The (001) surface of Sc2Cu2Zn3 in C2/m (ending in half a plane of Zn over Zn and, on the other side, ending in half a plane of Zn over Sc) was studied in r²SCAN, where its averaged surface energy E_surf equals 1.51 J m⁻² and its mean direction-averaged surface stress (tensile positive) equals 1.0 N/m.